First-principles data

Q: What does r2SCAN give for Ge2Nb3SiTi3 (space group P-62m)?
A: The lattice constant a is 6.840 Å, the lattice constant c is 3.606 Å, the density is 6.769 g/cm³ and the mean distance to the nearest neighbour is 2.599 Å.

Task: estimate the r2SCAN result for GeIrPd (space group P4/nmm) ((100) plane strained biaxially by +2%) (remark: doubtful).
Answer: energy relative to the unstrained cell 8.642 meV/atom

Task: estimate the r2SCAN result for Al2STe (space group P4/mmm).
Answer: calculated band gap 0.00 eV

Q: What does HSE06 give for CuLa3S7Zr (space group P63) ((10-10) plane strained biaxially by +1.2%)?
A: The lattice constant c is 6.750 Å, the density is 4.551 g/cm³, the mean distance to the nearest neighbour is 2.469 Å, the shortest distance from Zr to its first shell of neighbours is 2.393 Å, the longest distance from Zr to its first shell of neighbours is 2.473 Å and the strain normal to the (10-10) plane is -1.408 %.